Calculated properties

r2SCAN gives an O atom (bonded to 1 In, 1 Ga and 2 Zn; 2.85 Å from the defect) at an O vacancy holding one H (charge +1; as H on metal; the missing O was bonded to 1 Ga and 2 Zn; nearest metals Ga at 1.7 Å, Zn at 1.9 Å, Zn at 2.9 Å, Ga at 3.4 Å and Zn at 3.4 Å) in a-In–Ga–Zn–O with cation ratio In:Ga:Zn = 1:1:4 (remark: not checked against measurements; a learned potential made the glass; without the cell's charged background, about 0.2 eV higher per unit of positive charge; with the core hole its sign may differ) an initial-state O 1s binding-energy shift (relative to its element's mean in the defect-free film) of 0.53 eV and an initial-state O 1s binding-energy shift (relative to the same atom without the defect) of 0.04 eV.
PBE0-D3(BJ) predicts that the gas-phase reaction Ru(C2H5)Cp(CO)2 → RuCp(CO)2 + C2H5 (remark: not checked against measurements) has a reaction enthalpy at 298 K of 210.7 kJ/mol and a reaction entropy at 298 K and 1 bar of 197 J/(mol K).
r2SCAN with HSE06 band edges gives interstitial Pd in corundum (alumina) (remark: a lower state may be missing; less sure for a partly filled d or f shell; the host's gap may be too narrow) a transition level above valence band (+1/0) of 4.26 eV, a transition level below conduction band (+1/0) of 3.85 eV, a transition level above valence band (0/-2) of 7.00 eV and a transition level below conduction band (0/-2) of 1.11 eV.
LAK + Boltzmann transport predicts that CsCl-type NiAl(110) with an ordered adlayer of one H atom per primitive surface cell (primitive surface cell) (remark: the same calculation in r2SCAN missed its lab check on pure metals; the layer's order was imposed; the layer has no moiré or disorder to scatter from) has a diffuseness 1 - p of electron scattering (share of drift momentum lost, 0 if specular) of 0.835, an added resistivity times thickness per surface of a thick film (averaged over current directions) of 11.61 μΩ cm nm, an added resistivity times thickness per surface of a thick film (current along [001]) of 7.89 μΩ cm nm and an added resistivity times thickness per surface of a thick film (current along [1-10]) of 15.35 μΩ cm nm.
HSE06 + Boltzmann transport with a constant mean free path gives K3Au5Pb [Imma] (r2SCAN structure, axes a < c < b) (remark: the same calculation in r2SCAN missed its lab check; so anisotropic that a polycrystal's value can lie far from the mean) an apparent carrier density from the size of the mean Hall coefficient at 295 K of 0.228 ×10²² cm⁻³ and a Hall mobility at 295 K per nm of mean free path of 6.15 cm²/(V s).
one-shot HSE06 on r2SCAN+rVV10 orbitals and geometries gives a free-standing (112) slab of tetragonal (P42/nmc) HfO2 with 5 cation layers (indices based on a 3.6 × 3.6 × 5.2 Å unit cell, bare surfaces, symmetry preserved) (remark: this method missed its lab check; keeps its phase only while its symmetry is held; the k-mesh can miss a band edge) an ionisation energy (from the bulk band edge, mean of both faces) of 7.41 eV.
DD-r2SCAN gives Ru replacing Si in zinc-blende Si0.5Ge0.5 [No. 216] (ordered alloy, ground-state structure in each charge state) (remark: the same atoms are lower as another defect; not checked against measurements) a lowest principal value of the elastic dipole (positive if it expands the crystal) (charge -1, Fermi level at the valence band top) of -2.8 eV, a middle principal value of the elastic dipole (positive if it expands the crystal) (charge -1, Fermi level at the valence band top) of -2.3 eV and a highest principal value of the elastic dipole (positive if it expands the crystal) (charge -1, Fermi level at the valence band top) of 5.0 eV.
r2SCAN+rVV10//rev-vdW-DF2 predicts that the sublimation Al2(dmae)2(Me)4(s) → Al2(dmae)2(Me)4(g) (molecular crystal, space group Pccn, 4 formula units per primitive cell, hypothetical packing copied from the In analogue) (remark: the same calculation in rev-vdW-DF2 missed its lab check on differences between like compounds) has a static sublimation energy (no vibrations) of 126.5 kJ/mol and a sublimation enthalpy at 298 K of 121.8 kJ/mol.
DD-PBE0 on HSE06 geometries gives interstitial O in 4H-SiC [P63mc] (4H polytype, charge -1, spin 1/2, about Cs symmetry, nucleus: Si with 4 C at 1.87 to 1.89 Å, 2.73 Å from the atom with the most spin, mean of 2 alike) (remark: this charge is never the stable one; probably depends on the cell's size; rough, as it's sensitive to the k-mesh; the isotropic part lacks core polarization) an isotropic ²⁹Si hyperfine coupling a of -18.7 MHz and an axial ²⁹Si hyperfine coupling b (A∥ = a + 2b) of -1.72 MHz.
r2SCAN gives an In atom (bonded to 5 O; 3.52 Å from the defect) at an O vacancy (charge 0; the missing O was bonded to 1 In and 2 Ga; nearest metals Ga at 2.0 Å, In at 2.0 Å, Ga at 2.7 Å, Ga at 3.2 Å and In at 3.5 Å) in In-Ga-O in the amorphous phase (In:Ga at. ratio 3:1) (remark: not checked against measurements; a learned potential made the glass; with the core hole its sign may differ) an initial-state In 1s binding-energy shift (relative to its element's mean in the defect-free film) of 0.06 eV and an initial-state In 1s binding-energy shift (relative to the same atom without the defect) of 0.07 eV.
r2SCAN+rVV10//rev-vdW-DF2 predicts that CH3CHCHC(CH3)O adsorbed on Al/Rh-terminated RhAl(110) (remark: the same calculation in rev-vdW-DF2 missed its lab check on binding energies) has a harmonic free energy of adsorption at 10 Pa (200 °C) of -0.46 eV, a harmonic free energy of adsorption at 10 Pa (300 °C) of -0.16 eV and a harmonic free energy of adsorption at 10 Pa (400 °C) of 0.14 eV.
ωB97M-V//ωB97X-D3(BJ) predicts that the gas-phase dissociative electron attachment e⁻ + SeO2Cl → SeOCl + O⁻ (remark: not checked against measurements) has a thermochemical threshold energy at 0 K of 0.82 eV.